Task: estimate the transition-state theory on r2SCAN+rVV10 result for the reaction Hf(NMe2)4 → C8H23HfN4* + H* (by C-H scission; Hf(NMe2)4 = tetrakis(dimethylamido)hafnium) at a full inhibitor layer of butyltrihydroxysilane (bound by Si(nBu)(OH)3 → SiC4H11O3* + ½ H2; 5.4 per nm²), less one molecule per cell, on bare W(110) (1.48 nm² cell, gas at 10 Pa) (remark: not checked against measurements; from a constrained structure, not a true saddle; the final products' energy is unknown; the reference layer relaxed to a lower form; with estimated vibrations).
Answer: log10 of the net rate per site in s⁻¹ at 150 °C, ignoring competing reactions -56.1, log10 of the net rate per site in s⁻¹ at 250 °C, ignoring competing reactions -46.6 and log10 of the net rate per site in s⁻¹ at 350 °C, ignoring competing reactions -40.2

Q: What does transition-state theory on r2SCAN+rVV10 give for HfCl4 adsorbed on a full inhibitor layer of p-toluidine (bound by toluidine → C7H8N* + ½ H2; 4.0 per nm²), less one molecule per cell, on clean copper (111) surface (at a gas pressure of 10 Pa, in a 1.48 nm² simulation cell) (remark: not checked against measurements; it binds more strongly between the inhibitors; with estimated vibrations)?
A: The log₁₀ of the equilibrium fractional surface coverage of the undissociated molecule at 250 °C, reactions excluded is -8.2.

Q: What does ωB97M-V//r2SCAN+rVV10 give for the reaction OMe* + MoOCl4 → Cl* + MoOCl3(OMe) on α-cristobalite SiO2(101) surface with 4.9 OCH3 groups per nm² (1.63 nm² surface unit cell) (remark: r2SCAN+rVV10 missed its lab check on barriers)?
A: The activation barrier from the adsorbed state is 1.49 eV and the ETS − E(separated reactants) is 0.68 eV.

Q: What does optB88-vdW//r2SCAN+rVV10 give for the reaction Ru(EtCp)2 → C14H17Ru* + H* (by C-H scission; Ru(EtCp)2 = bis(ethylcyclopentadienyl)ruthenium) at a full inhibitor layer of aniline (bound by aniline → C6H6N* + H*; 2.7 per nm²) on clean NiSi(010) (Pnma setting, b the shortest axis) (1.13 nm² surface unit cell) (remark: not checked against measurements; the slab has a lower form)?
A: The ΔE_rxn (separated reactants → adsorbed products) is -0.81 eV.

Task: estimate the optB88-vdW//r2SCAN+rVV10 result for the reaction [C6H6N]* + HfCl4 → Cl* + [C6H6N]HfCl3 at a full inhibitor layer of aniline (bound by aniline + OH* → C6H6N* + H2O; 4.6 per nm²), less one molecule per cell, on hydroxylated m-HfO2(-111) (2.3 terminal OH/nm², 2.3 bridging OH/nm²) (1.31 nm² surface unit cell) (remark: not checked against measurements; from a constrained structure, not a true saddle; the top may be a constrained point on the way into the layer).
Answer: ETS − E(separated reactants) -0.18 eV and activation barrier from the adsorbed state 0.58 eV

Q: What does optB88-vdW//r2SCAN+rVV10 give for tricarbonyl(trimethylenemethane)ruthenium adsorbed on a full inhibitor layer of CF3C2H4SH (bound by CF3C2H4SH → C3H4SF3* + ½ H2; 5.7 per nm²) on clean ruthenium (0001) surface (1.57 nm² surface unit cell) (remark: not checked against measurements)?
A: The adsorption energy of the intact molecule, negative when bound is -0.39 eV.

Task: estimate the r2SCAN+rVV10 result for the reaction Ru(cymene)(chd) → Ru(cymene)* + chd* (Ru(cymene)(chd) = (1,3-cyclohexadiene)(p-cymene)ruthenium) at a full inhibitor layer of bis(dimethylamino)dimethylsilane (bound by SiMe2(NMe2)2 → SiC4H12N* + C2H6N*; 1.1 per nm²) on bare TiN(100) (1.78 nm² cell) (remark: an unconfirmed saddle; other bonds change too).
Answer: Bader charge on the reacting Ti atom in the transition state 1.79 e and Bader charge on the reacting Ru atom in the transition state 0.32 e

Q: What does optB88-vdW//r2SCAN+rVV10 give for the reaction MoF6 → MoF5* + F* at a full inhibitor layer of acetylacetone (enol) (bound by Hacac → C5H7O2* + ½ H2; 3.3 per nm²) on clean molybdenum (110) surface (1.54 nm² surface unit cell) (remark: not checked against measurements)?
A: The ETS − E(separated reactants) is 0.22 eV and the change in transition-state energy due to the inhibitor (inhibited − uninhibited, most favorable site on each) is 2.96 eV.

Task: estimate the r2SCAN+rVV10 result for the reaction O-H* + Ru(tmm)(CO)3 → O-Ru(CO)3(tmm·H)* (Ru(tmm)(CO)3 = tricarbonyl(trimethylenemethane)ruthenium) at a full inhibitor layer of bis(dimethylamino)dimethylsilane (bound by SiMe2(NMe2)2 + H* → SiC4H12N* + C2H7N; 2.0 per nm²), less one molecule per cell, on amorphous MoO3 with 4.1 OH/nm² (model of the native oxide on Mo) (1.46 nm² surface unit cell) (remark: not checked against measurements; an unconfirmed saddle; one patch of a glass that a learned potential made).
Answer: ETS − E(separated reactants) 0.49 eV, activation barrier from the adsorbed state 1.36 eV and change in transition-state energy due to the inhibitor (inhibited − uninhibited, most favorable site on each) 0.44 eV

Task: estimate the r2SCAN+rVV10 result for the reaction O-H* + SiMe2(NMe2)2 → O-SiMe2(NMe2)* + HNMe2 (SiMe2(NMe2)2 = bis(dimethylamino)dimethylsilane) on wurtzite CoO(0001) with 5.7 bridging OH per nm² (a model of cobalt's native oxide) (1.40 nm² cell).
Answer: Bader charge on the reacting O atom in the transition state -1.26 e, Bader charge on the reacting H atom in the transition state 0.52 e, Bader charge on the reacting Si atom in the transition state 3.04 e and Bader charge on the reacting N atom in the transition state -1.37 e

Q: What does transition-state theory on r2SCAN+rVV10 give for the reaction O-[C3H9Si]* + TiCl4 → O-TiCl3* + [C3H9Si]Cl at a full inhibitor layer of (dimethylamino)trimethylsilane (bound by SiMe3(NMe2) + H* → SiC3H9* + C2H7N; 3.4 per nm²) on a-TiO2 with a surface OH coverage of 4.1 per nm² (at a gas pressure of 10 Pa, in a 1.46 nm² simulation cell) (remark: not checked against measurements; one patch of a glass that a learned potential made; with estimated vibrations)?
A: The Arrhenius activation energy Ea with the adsorbed state as initial state, T = 250 °C is 1.51 eV, the log10 A (s⁻¹), reaction from the adsorbed state, 250 °C is 13.1, the lg(k/s⁻¹) for the reaction starting from the adsorbed state, 250 °C is -1.5, the log kb (base 10, backward reaction, s⁻¹) at 250 °C is 1.0 and the log10 of the reactive sticking probability at 250 °C is -9.3.

Task: estimate the HSE06-D3(BJ)//r2SCAN+rVV10 result for the reaction [C8H18O3P]* + Mo(CO)6 → [C8H18O3P]Mo(CO)5* + CO at a full inhibitor layer of octylphosphonic acid (bound by OctPO3H2 + NH2* → PC8H18O3* + NH3; 4.3 per nm²), less one molecule per cell, on amorphous Si3N4 with surface densities of 4.3 NH2 and 4.3 NH per nm² (1.16 nm² surface unit cell) (remark: not checked against measurements; its edge-sharing tetrahedra may be unusually reactive; one patch of a glass that a learned potential made; the reference layer relaxed to a lower form; the slab has a lower form).
Answer: ETS − E(separated reactants) 1.49 eV, activation barrier from the adsorbed state 2.02 eV, ΔE_rxn (separated reactants → adsorbed products) 0.64 eV and net reaction energy with reactants and products at infinite separation 0.65 eV

Task: estimate the rev-vdW-DF2//r2SCAN+rVV10 result for the reaction PH2(tBu) → PH2* + tBu* (PH2(tBu) = (tert-butyl)phosphine) on Ge(100)-2×1:H, with a single H on every dimer atom (1.28 nm² surface unit cell) (remark: not checked against measurements).
Answer: ΔE_rxn (separated reactants → adsorbed products) 0.98 eV